1. rhombohedral SrMg4S5 in R-3m, no. 166: HSE06 hybrid DFT calculated smallest direct band-gap energy E_g,dir 4.04 eV
2. tetragonal LiGdCl4 in I41/a, no. 88: r2SCAN+rVV10 calculated smallest direct band-gap energy E_g,dir 3.66 eV
3. tetragonal Cs3MnCl5 in I4/mcm, no. 140: r2SCAN+U calculated smallest direct band-gap energy E_g,dir 4.84 eV
4. monoclinic Li3AuO3 in C2/m, no. 12: HSE06 hybrid DFT calculated smallest direct band-gap energy E_g,dir 3.18 eV, ρ_calc 5.80 g/cc, formation energy with respect to competing phases 123 meV atom⁻¹; vs experiment: Li3AuO3 (P42/mnm): density = 5.93 g/cm³ (powder, from unit cell)
5. orthorhombic EuHfS3 in Pnma, no. 62: r2SCAN meta-GGA calculated smallest direct band-gap energy E_g,dir 0.15 eV
6. Na2CuBe3As3 in Imm2: HSEsol calculated smallest direct band-gap energy E_g,dir 1.17 eV, ρ_calc 4.16 g/cc
7. β-calcium tetraborate: HSE06 hybrid DFT calculated smallest direct band-gap energy E_g,dir 8.90 eV, ρ_calc 3.34 g/cc, formation energy with respect to competing phases 18 meV atom⁻¹
8. hexagonal Tl2ThF6 in P-62m, no. 189: HSE06 hybrid DFT calculated smallest direct band-gap energy E_g,dir 4.84 eV, ρ_calc 7.74 g/cc, formation energy with respect to competing phases -4 meV atom⁻¹
9. tetragonal Na2PdH4 in I4/mmm, no. 139: HSE06 hybrid DFT calculated smallest direct band-gap energy E_g,dir 3.48 eV, ρ_calc 2.81 g/cc, formation energy with respect to competing phases -46 meV atom⁻¹
10. monoclinic NaBC5 in Pm, no. 6: r2SCAN meta-GGA calculated smallest direct band-gap energy E_g,dir 0.61 eV
11. trigonal LiCdI3 in P3m1, no. 156: HSE06 hybrid DFT calculated smallest direct band-gap energy E_g,dir 3.00 eV
12. cubic Rb2HgZnF6 in Fm-3m, no. 225: r2SCAN meta-GGA calculated smallest direct band-gap energy E_g,dir 2.30 eV
13. orthorhombic Li3AlS3 in C2221, no. 20: HSE06 hybrid DFT calculated smallest direct band-gap energy E_g,dir 4.51 eV
14. hexagonal K2NiBr6 in P63mc, no. 186: HSE06 hybrid DFT calculated smallest direct band-gap energy E_g,dir 1.28 eV
15. hexagonal PbCuF3 in P63, no. 173: HSE06 hybrid DFT calculated smallest direct band-gap energy E_g,dir 2.72 eV
16. rhombohedral cobalt(III) fluoride in R-3c, no. 167, no spin: r2SCAN+U calculated smallest direct band-gap energy E_g,dir 2.46 eV